Computed values

Within DFT (PBEsol), SnGe<sub>4</sub>S<sub>3</sub>Te<sub>2</sub> [R3m] (under biaxial strain of +2.4% in the (0001) plane, other dimensions fixed) is found to have a mean electron mass of 0.18 m_e.
Within r2SCAN meta-GGA, the strontium molybdenum oxide Sr<sub>2</sub>MoO<sub>5</sub> [I4mm] (fixed Ba<sub>2</sub>MoO<sub>5</sub> cell) (remark: doubtful) is found to have a mean electron mass of 7.93 m_e.
the hafnium titanium platinum sulfide HfTiPtS<sub>6</sub> [P3m1] was studied in r2SCAN+D3(BJ), where its mean electron mass equals 0.94 m_e.
Bi<sub>2</sub>SbGaS<sub>6</sub> [R3m] (under 6 GPa) was studied in HSE06+D3(BJ) (remark: doubtful: the gap is so narrow that the bands may be inverted), where its mean electron mass equals 0.21 m_e.
the bismuth selenide BiSe<sub>2</sub> [P-1] (under 2 GPa) was studied in r2SCAN+D3(BJ), where its mean electron mass equals 0.15 m_e.
SnGe<sub>4</sub>SiN<sub>8</sub> [Pm] was studied in r2SCAN meta-GGA, where its mean electron mass equals 0.27 m_e.
Within r2SCAN+D3(BJ), 36H-SiC [P3m1] (under biaxial strain of -2.25% in the (0001) plane, other dimensions fixed) is found to have a mean electron mass of 0.52 m_e. In experiments on unstrained SiC (phase not stated), the electron mass is 0.6 m_e.
the scandium indium sulfide ScInS<sub>2</sub> [P6<sub>3</sub>/mmc] (under biaxial strain of +1% in the (10-10) plane, other dimensions fixed) was studied in HSE06 hybrid DFT (remark: doubtful), where its mean electron mass equals 0.42 m_e.
SeOF2 [Pca21] was studied in HSE06+D3, where its mean electron mass equals 1.01 m_e.
Within r2SCAN+D3(BJ)-ATM, hexachlorobenzene (C<sub>6</sub>Cl<sub>6</sub>) (under biaxial strain of +1% in the (100) plane, other dimensions fixed) is found to have a mean electron mass of 0.80 m_e.
Within mBJ, HfGeN<sub>2</sub>O [Cc] (under biaxial strain of -1% in the (001) plane) (remark: doubtful) is found to have a mean electron mass of 2.04 m_e.
the sodium silver fluoride Na<sub>2</sub>AgF<sub>3</sub> [P-3m1] was studied in HSE06 hybrid DFT, where its mean electron mass equals 0.74 m_e.
CIAs [Pmmn] was studied in DFT-LDA, where its mean electron mass equals 0.82 m_e.
Within optB88-vdW+U, C14H22CuN4 [P-1] (at 1 GPa) (remark: doubtful) is found to have a mean electron mass of 4.54 m_e.
Ba<sub>2</sub>GeSe<sub>2</sub>S<sub>2</sub> [P2<sub>1</sub>/m] was studied in DFT (PBEsol), where its mean electron mass equals 0.54 m_e.
the tungsten indium oxide WInO<sub>4</sub> [P-3m1] was studied in r2SCAN meta-GGA, where its mean electron mass equals 2.11 m_e.
Na<sub>4</sub>SeO<sub>5</sub> [I4] (fixed Na<sub>4</sub>TeO<sub>5</sub> cell) was studied in HSE06 hybrid DFT, where its mean electron mass equals 0.50 m_e.
Within mBJ, Al<sub>8</sub>P<sub>7</sub>As [Fmm2] (fixed Ga<sub>8</sub>P<sub>7</sub>As cell) is found to have a mean electron mass of 0.35 m_e.
BaP<sub>2</sub>O<sub>4</sub>H<sub>4</sub> [Ccce] (-1% uniaxial deformation along [001]) was studied in r2SCAN+D3(BJ), where its mean electron mass equals 0.72 m_e.
Within LMBJ, AlInSi<sub>2</sub>S<sub>6</sub> [P312] is found to have a mean electron mass of 0.34 m_e.
Within r2SCAN meta-GGA, K2ZnCl2Br2 [I4/mmm] is found to have a mean electron mass of 0.49 m_e.
orthorhombic RbLi2BrCl2 [Immm, #71] (under uniaxial strain of +0.8% in the [010] direction) was studied in r2SCAN meta-GGA, where its mean electron mass equals 0.41 m_e.
Within HSE06+D3, C<sub>11</sub>H<sub>13</sub>ClN<sub>2</sub>O [P-1] (+0.5% uniaxial deformation along [100]) (remark: doubtful) is found to have a mean electron mass of 4.85 m_e.
the hafnium titanium tin sulfide HfTi<sub>2</sub>SnS<sub>8</sub> [P3m1] was studied in SCAN+rVV10, where its mean electron mass equals 1.03 m_e.